DFT results

Compound & Symmetry & Theory & Powder-averaged static SHG coefficient [pm/V] & Largest zero-frequency second-harmonic coefficient d for co-polarized fields [pm/V] \\
\hline
ordered CaI₀.₇₅Cl₁.₂₅ & R3 & r2SCAN, static, by perturbation theory & 1.88 & 2.49 \\